Calculations on trigonal HgCd₂SSe₂ (P3m1, no. 156) with HSE06 yield a formation enthalpy of -0.61 eV atom⁻¹.

With TASK, we obtain for orthorhombic Ga₃NSb₂ (Pmm2, no. 25) a density of states within about 0.4 eV of the Fermi energy of 0.112 states/eV per atom.